Q: What does r2SCAN+rVV10 give for Ge4 Nd1 O12 Sr3 (P4/mmm) (remark: 4f moments left out)?
A: The net moment is 0.00 μB/atom.

Task: estimate the r2SCAN+rVV10 result for In4Al3Si3O12Br (P-43n).
Answer: net moment 0.00 μB/atom

Q: What does r2SCAN give for Pd<sub>5</sub>CuHg<sub>3</sub> (#107)?
A: The net moment is 0.00 μB/atom.

Q: What does r2SCAN give for Li3Pd4Be16Si (P-43m)?
A: The net moment is 0.00 μB/atom.

Q: What does r2SCAN give for Sc<sub>5</sub>Zr<sub>2</sub>TiN<sub>8</sub> (#166)?
A: The net moment is 0.00 μB/atom.

Q: What does r2SCAN+rVV10 give for Ca<sub>2</sub>(O<sub>2</sub>)F<sub>2</sub> (#11)?
A: The net moment is 0.00 μB/atom.

Q: What does r2SCAN give for Y<sub>6</sub>Al<sub>2</sub>C (#225)?
A: The net moment is 0.00 μB/atom.

Task: estimate the r2SCAN result for Ca2WRe2O12 (C2/c).
Answer: net moment 0.00 μB/atom

Task: estimate the r2SCAN result for Ni<sub>2</sub>B (#140).
Answer: net moment 0.00 μB/atom

Task: estimate the r2SCAN+rVV10 result for Au3NbTe4 (P-3m1).
Answer: net moment 0.00 μB/atom

Task: estimate the r2SCAN+rVV10 result for LiAuGa<sub>2</sub>Te<sub>4</sub> (#121).
Answer: net moment 0.00 μB/atom

Task: estimate the r2SCAN+rVV10 result for PbPt<sub>2</sub>O<sub>4</sub> (#2).
Answer: net moment 0.00 μB/atom

Q: What does r2SCAN+rVV10 give for ordered Mg<sub>0.25</sub>Cd<sub>0.75</sub>Sb (#7)?
A: The net moment is 0.00 μB/atom.

Task: estimate the r2SCAN result for In<sub>4</sub>S<sub>3</sub> (#84).
Answer: net moment 0.00 μB/atom

Task: estimate the r2SCAN result for Sc<sub>3</sub>VB<sub>8</sub> (#191) (remark: the magnetic order is undecided).
Answer: net moment 0.00 μB/atom

Q: What does r2SCAN+rVV10 give for Sr2YSb3Te8 (C2/m)?
A: The net moment is 0.00 μB/atom.

Q: What does revTPSS give for VCrMn<sub>2</sub>Fe<sub>2</sub>Ge<sub>2</sub> (#160) (remark: the magnetic order is undecided)?
A: The net moment is 0.13 μB/atom.

Task: estimate the HSE06 result for powellite (CaMoO<sub>4</sub>).
Answer: net moment 0.00 μB/atom

Q: What does HSE06 give for Al1 Sc1 Se3 (R3m)?
A: The net moment is 0.00 μB/atom.

Task: estimate the r2SCAN result for Li<sub>2</sub>PtGe<sub>3</sub> (#194).
Answer: net moment 0.00 μB/atom

Task: estimate the r2SCAN result for ZnSc<sub>8</sub>Hf<sub>6</sub>N<sub>15</sub> (#12).
Answer: net moment 0.00 μB/atom

Q: What does r2SCAN+rVV10 give for AgAuHg (#156)?
A: The net moment is 0.00 μB/atom.

Task: estimate the r2SCAN result for Tl<sub>2</sub>Zn<sub>3</sub>S<sub>4</sub> (#72).
Answer: net moment 0.00 μB/atom

Q: What does r2SCAN give for Sc<sub>2</sub>PdAu<sub>3</sub> (#99)?
A: The net moment is 0.00 μB/atom.

Q: What does r2SCAN give for ordered LuInTe<sub>1.6</sub>Se<sub>0.4</sub> (#166)?
A: The net moment is 0.00 μB/atom.

Q: What does HSE06 give for ZnBeS2 (P-4m2)?
A: The net moment is 0.00 μB/atom.

Task: estimate the HSE06 result for Ba<sub>2</sub>AuP (#225).
Answer: net moment 0.00 μB/atom

Q: What does r2SCAN give for YMgGe (#139)?
A: The net moment is 0.00 μB/atom.

Q: What does r2SCAN+rVV10 give for Pb<sub>7</sub>Bi<sub>4</sub>Te<sub>13</sub> (#2)?
A: The net moment is 0.00 μB/atom.

Task: estimate the PBEsol result for Ba<sub>2</sub>Pd<sub>2</sub>Au (#64).
Answer: net moment 0.00 μB/atom

Q: What does r2SCAN give for Li<sub>5</sub>Ge<sub>3</sub>Sb (#38)?
A: The net moment is 0.00 μB/atom.

Q: What does PBEsol give for Zr<sub>3</sub>Al (#223)?
A: The net moment is 0.00 μB/atom.